Li7O2 in No. 139 by r2SCAN meta-GGA (remark: the magnetic order is undecided) -> largest atomic moment 0.05 μB, magnetisation 0.11 T, size of the spin polarisation at Fermi level 100 %
Ca2RuNbO7 in No. 46 by r2SCAN meta-GGA -> largest atomic moment 1.58 μB, magnetisation 0.00 T, lead of parallel spins over the best other order -29 meV per magnetic atom
RbNaCoMnSe3 in No. 12 by r2SCAN meta-GGA -> largest atomic moment 4.11 μB, magnetisation 0.00 T, lead of parallel spins over the best other order -188 meV per magnetic atom
BaCr2SnS5 in No. 2 by r2SCAN meta-GGA (remark: the magnetic order is undecided) -> largest atomic moment 2.80 μB, magnetisation 0.32 T, lead of parallel spins over the best other order 0.0 meV per magnetic atom
Lu2Ta5V3Fe20 in No. 119 by GGA-PBEsol -> largest atomic moment 1.52 μB, magnetisation 0.67 T, size of the spin polarisation at Fermi level 17 %
Li8Mn3Sn4O15 in No. 12 by r²SCAN+U -> largest atomic moment 4.22 μB, magnetisation 0.00 T, lead of parallel spins over the best other order -22 meV per magnetic atom
VSbO4Se in No. 18 by r²SCAN+U+rVV10 (remark: the magnetic order is undecided) -> largest atomic moment 1.56 μB, magnetisation 0.23 T, lead of parallel spins over the best other order 0.0 meV per magnetic atom
TiVTe2 in P63/mmc by r²SCAN+rVV10 -> largest atomic moment 2.49 μB, magnetisation 0.00 T, size of the spin polarisation at Fermi level 0.00 %, lead of parallel spins over the best other order -93 meV per magnetic atom